- Ir(111) (clean surface), surface Ir atom (bonded to H and 9 Ir, and to B of the adsorbate; 0.1 Å above the adsorbate-free surface's top heavy atom; one of 2 alike) beside reacted BH3 (split into BH (on Ir) and 2 × H (on Ir)), surface concentration Γ = 0.98 nm⁻²: r²SCAN ΔSCF on r²SCAN+rVV10 geometries (remark: its lab check passed, but had no case like this; other products may be lower) core-level Ir 4f7/2 binding energy (from the Fermi level, calibrated to one measured line) 60.75 eV, core-level Ir 4f7/2 binding-energy shift (relative to the substrate's own line) -0.06 eV, initial-state part of the Ir 4f7/2 shift (relative to the substrate's own line) -0.32 eV, final-state (screening) part of the Ir 4f7/2 shift (relative to the substrate's own line) 0.26 eV